When NbMoW2Te8 (Pm, no. 6) is calculated with PET-MAD-S 1.6 (machine-learned potential) (remark: doubtful: it includes the strain energy of another functional's geometry), the mixing enthalpy with respect to Pm NbW3Te8 and Pm NbMo3Te8 is 1.467 meV per atom.